Computed values

Crystal & Symmetry & Functional & VB1–VB2 splitting in the spin channel of the VBM [eV] \\
\hline
Rb$_{2}$AgBrF$_{3}$ & Amm2 & r²SCAN & 0.01 \\
Y$_{3}$ReO$_{7}$ & C222$_{1}$ & r²SCAN & 0.17 \\
BaLaCrTiO$_{6}$ & Pmma & r²SCAN+U & 0.00 \\
BaPdCm$_{2}$O$_{5}$ & P4/mbm & r²SCAN & 0.00 \\